Simulation summary

Crystal; Space group; System; Theory; Remark; Result
trigonal Zr3Ni4Si2; P31m, No. 157; -; r²SCAN; -; "a-axis length 6.327 Å; lattice parameter c 3.824 Å"
ZrAlMoN3; I4mm; (110) surface, 8.6 Å film; r²SCAN; -; surface energy γ 1.1 J m-2
rhombohedral NiCuAl2(11-20) slab; R3m, No. 160; 4.1 Å film; LDA; -; electron work function 4.3 eV
tetragonal V3Ru4Ni; I4/mmm, No. 139; -; PBEsol; -; incompressibility 273 GPa
orthorhombic YCuMnTe3; Cmcm, No. 63; nanosheet, 1 layer; LDA; -; magnetic moment 0.8 Bohr magnetons per atom
tetragonal Ag2CuSbSe4; I-42m, No. 121; -; PBEsol; -; "near-Fermi-level density of states (DOS, window half-width ≈ 0.2 eV) 0.360 states/eV per atom; Hill-averaged shear modulus G_H 13.84 GPa; VRH Young's modulus 38.53 GPa; C11 68.64 GPa; C12 51.55 GPa; C13 55.53 GPa"
rhombohedral CaZrP2(11-20) slab; R3m, No. 160; 7.6 Å film; LDA; doubtful: the gap is so narrow that the bands may be crossed or inverted; calculated E_g 0.1 eV
hexagonal LaRu2Ga3; P6/mmm, No. 191; neutral Ru vacancy (V_Ru), 36-atom cell, from the pure elements; WC; doubtful: it includes the strain energy of another functional's geometry; formation enthalpy 0.6 eV
orthorhombic RhGe(0 0 1) slab; Pnma, No. 62; 12.9 Å film; optB88-vdW; -; near-Fermi-level density of states (DOS, window half-width ≈ 0.2 eV) 0.462 states/eV per atom
hexagonal RhCo4; P-6m2, No. 187; substitutional Fe on the Co site (Fe_Co) (site 1 of 5), 4.17% Fe; PBEsol; -; "near-Fermi-level density of states (DOS, window half-width ≈ 0.4 eV) 1.164 states/eV per atom; spin polarisation in the vicinity of the Fermi level -25.08 %; total spin magnetic moment of the cell 43 μB; maximum spin magnetic moment on a single atom 2.531 μB"
ZrMnPt2; I4/mmm; -; r²SCAN; -; atomic volume 16 Å^3/atom
trigonal Ir2Cu3Al3(11-20) slab; P3m1, No. 156; 10.4 Å film; r²SCAN+SOC; -; near-Fermi-level density of states (DOS, window half-width ≈ 0.2 eV) 0.414 states/eV per atom